Calculated properties

- GeLaZn (P6<sub>3</sub>/mmc, No. 194): r²SCAN abs. cross section per particle volume (small sphere in water, 400–700 nm) 13 μm²/μm³, abs. cross section per particle volume (small sphere in water, 700–1350 nm) 3.8 μm²/μm³